Compound, Symmetry, System, Theory, Remark, Surface energy σ [J m-2]
K3NaP2O6F2, P-3m1, (0001) slab, r2SCAN meta-GGA, -, 0.35
MgCuP, F-43m, (331) slab, r2SCAN meta-GGA, -, 0.70
KBPO4F, Cc, (001) slab, r2SCAN meta-GGA, -, 0.45
Fe6Si2B, P-62m, (11-20) slab, r2SCAN meta-GGA, -, 2.37
La3Ge, P42/n, (101) slab, DFT (PBEsol), -, 0.88
Ag3Sb, Pmmn, (100) slab, r2SCAN meta-GGA, -, 0.55
Mg6Ni16As7, Fm-3m, "(100) slab, non-spin-polarized", r2SCAN meta-GGA, -, 1.38
Bi2(SeO3)2(SeO4), C2/c, (100) surface, r2SCAN meta-GGA, -, 0.38
SiSe, Pnma, (011) slab, r2SCAN meta-GGA, -, 0.03
ThCN, C2/m, (11-1) slab, r2SCAN meta-GGA, -, 0.86
LaRh2B2C, I4/mmm, (101) slab, r2SCAN meta-GGA, -, 1.88
CdZnMnTe3, Imm2, (001) slab, r²SCAN+rVV10, -, 0.48
Mg2GeO4, Fd-3m, (211) slab, r2SCAN meta-GGA, -, 1.90
PoO2, Fm-3m, (110) slab, r2SCAN meta-GGA, perhaps lowered by a distortion, 0.58
HfTa2B4, Immm, (100) slab, r2SCAN meta-GGA, -, 3.49
Cu2Sb-type MnAlGe, P4/nmm, (110) surface, r2SCAN meta-GGA, -, 1.27
LiLa4CuO8, Cmmm, (100) slab, r2SCAN meta-GGA, -, 1.13
Lu4Zr3O12, P-1, (20-1) slab, r2SCAN meta-GGA, -, 1.25
Ho3AlC3, Pnma, (201) surface, r2SCAN meta-GGA, -, 1.44
Sr2CuTeO6, I4/m, (100) slab, r2SCAN meta-GGA, -, 1.23
FePt2Be, I4/mmm, (114) slab, r2SCAN meta-GGA, -, 1.93
RbTl2GeS3, C2/m, (010) slab, r²SCAN+rVV10, -, 0.26
LiPbCl3, Cmcm, (132) slab, r²SCAN+rVV10, -, 0.32
MnRh4Sn6, I-42m, (20-1) surface, r2SCAN meta-GGA, -, 1.09